DFT results

formula, space group, case, theory, remark, result, experiment
CsB4O6, R-3, -, DFT-r2SCAN, -, magnetization M 0.00 μB per atom, -
MgBe2Te3, Cc, -, r2SCAN+rVV10, -, density 4.58 g/cc; energy relative to competing phases 49 meV per atom; atomization energy per atom 3.45 eV atom⁻¹, -
LiBaH3, Pm-3m, -, DFT-r2SCAN, -, calculated minimum direct band gap 3.17 eV, -
Ti4MoSe4, I4/m, -, DFT-r2SCAN, -, volume 18.0 A^3/atom, -
Ca6La5InGa18O6S36, P1, -, HSEsol, -, calculated band gap Eg 2.42 eV, -
ErMgAu(11-20) slab, P-62m, -, DFT-r2SCAN, -, surface energy 1.13 J/m^2, -
GaVO3, P63/mmc, -, r2SCAN+U, -, volume 10.4 A^3/atom, -
Mg2GaPN4, Pmn2_1, -, DFT-r2SCAN, -, shear modulus 90 GPa; Young's modulus E 231 GPa, -
SrCoAl, P4/nmm, -, DFT-r2SCAN, -, magnetization M 0.00 μB per atom, -
W6TeBr3Cl7(01-12) slab, R32, -, r2SCAN+rVV10, may be polar, surface energy 0.33 J/m^2, -
HfZr2Ni2, Pnnm, -, DFT-r2SCAN, -, shear modulus 36 GPa; Young's modulus E 99 GPa, -
Ni7FeO8, Fm-3m, -, r2SCAN+U, -, magnetization M 0.12 μB per atom, -
Sr9Ti4O17, I4/mmm, -, DFT-HSE06, -, calculated band gap Eg 3.47 eV, -
ordered Mg0.75Zn0.25O, I4/mmm, carriers: holes, "HSE06 with spin-orbit coupling where it matters, at 300 K", -, valence-band DOS effective mass md* from HSE06 3.12 mₑ, -
TiIrGe(100) slab, Pnma, -, DFT-r2SCAN, -, surface energy 1.77 J/m^2, -
3C-SiC(110) slab, F-43m, atoms: as cut, band alignment in G0W0 (on r2SCAN's bands), -, ionization energy (G0W0) 6.94 eV; electron affinity χ at the G_0W_0 level 4.37 eV, "SiC (3C, F-43m): electron affinity = 3.8 eV; SiC (cubic, F-43m): ionisation energy = 7 eV (photoemission threshold)"
Rb5AgP2, P6_3/mmc, -, DFT-HSE06, -, calculated band gap Eg 0.80 eV, -
CsNbTeO6, Ima2, "neutral O vacancy, O-rich", DFT-r2SCAN, -, E_form 2.41 eV, -
LiCu3(10-12) slab, P6_3/mmc, -, DFT-r2SCAN, -, surface energy 1.31 J/m^2, -
NiRu4Al5, P4/m, -, DFT-r2SCAN, -, root mean square Fermi velocity 4.39 10⁵ m/s; plasma frequency ωp along a 4.80 eV; plasma frequency ωp along b 4.80 eV; plasma energy along the c direction 5.69 eV, -
Ba4Sr12LaAsS16, P-1, -, r2SCAN+rVV10, -, calculated band gap Eg 1.66 eV, -
La2O3, Pbcn, -, DFT-r2SCAN, -, density 6.27 g/cc; energy relative to competing phases 56 meV per atom; atomization energy per atom 6.90 eV atom⁻¹, "La2O3 (P-3m1): cohesive energy = 6.98 eV per atom (atomization enthalpy at 298 K, from measured heats, thermochemical cycle); La2O3 (hexagonal, P-3m1): density = 6.51 g/cm³ (X-ray)"
AgBi5Se8, F-43m, -, r2SCAN+rVV10, -, volume 31.1 A^3/atom, -
Hf2Hg2B3, R-3m, -, DFT-r2SCAN, -, density 13.31 g/cc; energy relative to competing phases 21 meV per atom; atomization energy per atom 5.30 eV atom⁻¹; DOS at the Fermi level 0.19 per eV per atom, -